compound & symmetry & case & functional & remark & result \\
\hline
monoclinic Cd3In2GaP3Se3 & Cm & P = 2 GPa & HSE06 & - & maximum distance from Cd to its first-shell neighbors 2.640 Å; ΔV/V0 -3.008 % \\
orthorhombic CdHg3ZnSe5 & Imm2 & P = 8 GPa & r2SCAN & - & maximum distance from Cd to its first-shell neighbors 2.548 Å; ΔV/V0 -10.86 % \\
CdZn3SeTe3 & Amm2 & - & r2SCAN & - & maximum distance from Cd to its first-shell neighbors 2.809 Å \\
monoclinic Mg2ZnCdTe4 & Pm & (001) biaxial strain, ε = -2.4% & r2SCAN & - & maximum distance from Cd to its first-shell neighbors 2.813 Å; strain perpendicular to the (001) plane 2.332 % \\
MgCd5S6 & Cm & -1.2% biaxial strain in the (010) plane & r2SCAN & - & maximum distance from Cd to its first-shell neighbors 2.545 Å; strain perpendicular to the (010) plane 1.238 % \\
hcp Cd & - & -2.25% strain along [11-20], no Poisson relaxation & r2SCAN & doubtful: two programs disagree under PBEsol & maximum distance from Cd to its first-shell neighbors 3.351 Å \\
orthorhombic CdZn2S2Se & C222 & - & HSE06 & - & maximum distance from Cd to its first-shell neighbors 2.572 Å \\
orthorhombic CdZn3Se3Te & Pmm2 & -1.2% strain applied along the [010] axis & HSE06 & - & maximum distance from Cd to its first-shell neighbors 2.643 Å; average transverse strain 0.354 % \\
monoclinic CdHgZn2Se4 & Cm & +1% strain applied along the [100] axis & HSE06 & - & maximum distance from Cd to its first-shell neighbors 2.649 Å; average transverse strain -0.322 % \\
Cd2STe & Pmn21 & at 1.5 GPa & HSE06 & - & maximum distance from Cd to its first-shell neighbors 2.808 Å; ΔV/V0 -2.917 % \\
Cs2CaCd2S4 & C2/m & -2.4% uniaxial strain along [100] & r2SCAN & - & maximum distance from Cd to its first-shell neighbors 2.651 Å; average transverse strain 0.538 % \\
monoclinic Cd2MnI5Cl & Cm & +1.5% strain applied along the [100] axis & r2SCAN+rVV10 & - & maximum distance from Cd to its first-shell neighbors 3.015 Å; average transverse strain -0.457 % \\
ZnCdSn2P3As & P1 & +1% biaxial strain in the (001) plane & HSE06 & - & maximum distance from Cd to its first-shell neighbors 2.648 Å; strain perpendicular to the (001) plane -1.032 % \\
MgCd2Zn2S5 & Imm2 & -0.5% biaxial strain in the (001) plane & HSE06 & - & maximum distance from Cd to its first-shell neighbors 2.530 Å; strain perpendicular to the (001) plane 0.638 % \\
orthorhombic Sr2CdAsSb & Cmc2_1 & (010) biaxial strain, ε = +1% & HSE06 & - & maximum distance from Cd to its first-shell neighbors 3.005 Å; strain perpendicular to the (010) plane -0.712 % \\
orthorhombic MgCd3SeTe3 & Pmm2 & - & r2SCAN & - & maximum distance from Cd to its first-shell neighbors 2.832 Å \\
orthorhombic Cd4SSe3 & Pmn2_1 & P = 1.5 GPa & HSE06 & - & maximum distance from Cd to its first-shell neighbors 2.640 Å; ΔV/V0 -2.664 % \\
monoclinic Cd2Si2PSbAs2 & C2 & -1% strain applied along the [010] axis & HSE06 & - & maximum distance from Cd to its first-shell neighbors 2.789 Å; average transverse strain 0.346 % \\
MgZnCd5Te7 & Cm & at 1 GPa & HSE06 & - & maximum distance from Cd to its first-shell neighbors 2.821 Å; ΔV/V0 -2.343 % \\
orthorhombic Cd2Ag3 & Immm & -4.5% strain applied along the [001] axis & r2SCAN & - & maximum distance from Cd to its first-shell neighbors 2.995 Å; average transverse strain 1.718 % \\
α-CdP2 & - & - & r2SCAN & - & maximum distance from Cd to its first-shell neighbors 2.616 Å \\
Be2Cd3STe4 & Imm2 & at 2 GPa & r2SCAN & - & maximum distance from Cd to its first-shell neighbors 2.817 Å; ΔV/V0 -3.691 % \\
Cu2CdSiS4 & Pmn21 & at 2.5 GPa & r2SCAN & - & maximum distance from Cd to its first-shell neighbors 2.534 Å; ΔV/V0 -2.851 % \\
orthorhombic MgCd2Se3 & Cmc2_1 & - & HSE06 & - & maximum distance from Cd to its first-shell neighbors 2.665 Å \\
monoclinic BeCdSe2 & Cm & (010) biaxial strain, ε = -0.75% & r2SCAN & - & maximum distance from Cd to its first-shell neighbors 2.631 Å; strain perpendicular to the (010) plane 0.599 % \\
Cd2Sn3O8 & C2/m & at 6 GPa & r2SCAN & - & maximum distance from Cd to its first-shell neighbors 2.387 Å; ΔV/V0 -4.640 % \\
ZnCd4SSe4 & Imm2 & - & HSE06 & - & maximum distance from Cd to its first-shell neighbors 2.647 Å \\
orthorhombic SrCdCu4O6 & Pmm2 & (001) biaxial strain, ε = +2.4% & r2SCAN & - & maximum distance from Cd to its first-shell neighbors 2.532 Å; strain perpendicular to the (001) plane -2.612 % \\
monoclinic MgHgZnCdTe4 & Cm & (010) biaxial strain, ε = -2% & HSE06 & - & maximum distance from Cd to its first-shell neighbors 2.814 Å; strain perpendicular to the (010) plane 1.978 % \\
orthorhombic CdZn7Se2Te6 & Pmm2 & (010) biaxial strain, ε = +1.6% & r2SCAN & - & maximum distance from Cd to its first-shell neighbors 2.801 Å; strain perpendicular to the (010) plane -1.092 % \\